At the r2SCAN meta-GGA level, the (130) face of orthorhombic OSiTi₃ [Cmcm] (outermost layer Si, subsurface Ti) shows an outer atoms move out from slab middle (Si) of 0.15 Å.
According to r2SCAN meta-GGA, Cu on Zn's site next to interstitial Li in wurtzite ZnO [P63mc] has a transition level above valence band (+1/0) of 0.61 eV.
At the r2SCAN meta-GGA level, the (111) face of Heusler Cu₂InZr (outermost layer Cu, subsurface In) shows a work function of 3.63 eV.
According to r2SCAN+rVV10 with HSE06 band edges, N on Se's site in SiSe2 [P21/c] (site 4e at 0.42 0.17 0.4) (remark: further charges may be stable) has a transition level above valence band (0/-1) of 0.82 eV and a transition level below conduction band (0/-1) of 2.26 eV.